Simulation summary

Q: What does DFT (r2SCAN) give for PaCo3 [Pm-3m, no. 221]?
A: The largest atomic moment is 0.80 μB, the magnetisation is 0.32 T and the size of the spin polarisation at Fermi level is 76 %.

Task: estimate the DFT (r2SCAN) result for Li2EuSiS4 [I-42m, no. 121] (remark: the magnetic order is undecided).
Answer: largest atomic moment 6.88 μB, magnetisation 0.51 T and lead of parallel spins over the best other order 0.0 meV per magnetic atom

Task: estimate the r2SCAN+rVV10 result for Ba3Ir4Sb4 [I-43m, no. 217].
Answer: largest atomic moment 0.34 μB, magnetisation 0.08 T, size of the spin polarisation at Fermi level 82 % and lead of parallel spins over the best other order 13 meV per magnetic atom

Task: estimate the r2SCAN+rVV10 result for Ba4AuGaSn2 [Amm2, no. 38].
Answer: largest atomic moment 0.02 μB, magnetisation 0.01 T and size of the spin polarisation at Fermi level 9 %

Task: estimate the DFT (r2SCAN) result for ReMnRh2 [P4/mmm, no. 123].
Answer: largest atomic moment 3.91 μB, magnetisation 0.00 T, size of the spin polarisation at Fermi level 0.0 % and lead of parallel spins over the best other order -227 meV per magnetic atom

Task: estimate the DFT (r2SCAN) result for PrSmThAl4 [Imm2, no. 44] (remark: 4f moments left out).
Answer: largest atomic moment 0.17 μB, magnetisation 0.06 T, size of the spin polarisation at Fermi level 35 % and lead of parallel spins over the best other order 7 meV per magnetic atom

Task: estimate the DFT (r2SCAN) result for Gd2Ni2AlC [Immm, no. 71].
Answer: largest atomic moment 7.10 μB, magnetisation 1.73 T, size of the spin polarisation at Fermi level 36 % and lead of parallel spins over the best other order 32 meV per magnetic atom

Q: What does DFT (r2SCAN) give for L12 La3In (remark: the magnetic order is undecided)?
A: The largest atomic moment is 0.21 μB, the magnetisation is 0.08 T, the size of the spin polarisation at Fermi level is 16 % and the lead of parallel spins over the best other order is 2 meV per magnetic atom.

Task: estimate the DFT (r2SCAN) result for NiPaTe [P4/nmm] (remark: the magnetic order is undecided).
Answer: largest atomic moment 0.49 μB, magnetisation 0.00 T, size of the spin polarisation at Fermi level 0.0 % and lead of parallel spins over the best other order 0.0 meV per magnetic atom

Task: estimate the DFT (r2SCAN) result for GdCo3 [C2/m, no. 12].
Answer: largest atomic moment 7.35 μB, magnetisation 0.60 T, size of the spin polarisation at Fermi level 52 % and lead of parallel spins over the best other order -85 meV per magnetic atom
Measurements on GdCo3 (R-3m) find a saturation moment per atom of 0.55 μB.

Q: What does DFT (r2SCAN) give for EuScF5 [Immm, no. 71] (remark: the magnetic order is undecided)?
A: The largest atomic moment is 6.72 μB, the magnetisation is 0.66 T and the lead of parallel spins over the best other order is 0.0 meV per magnetic atom.

Q: What does DFT (r2SCAN) give for Rh2FeSn [Fm-3m, no. 225]?
A: The largest atomic moment is 3.37 μB, the magnetisation is 0.00 T, the size of the spin polarisation at Fermi level is 0.0 % and the lead of parallel spins over the best other order is -13 meV per magnetic atom.
When Rh2FeSn (tetragonally distorted Heusler, I4/mmm) is measured, the saturation moment per atom is 0.76 μB (from low-field study).